ruthenium (10-15) surface with adsorbed CH3C, supercell area of 1.35 nm² / RPBE//rev-vdW-DF2 (remark: a forced packing, past saturation) / integral formation energy per adsorbate at 12.6 nm⁻², CH4(g)/H2(g) references: 3.06 eV
isolated Ba⁰–La⁰ atom pair, lowest unrestricted SCF solution located / scalar-relativistic r²SCAN / expectation value of S² at a separation of 2.4 Å: 3.79 / expectation value of S² at a separation of 2.6 Å: 8.76 / expectation value of S² at a separation of 2.8 Å: 8.76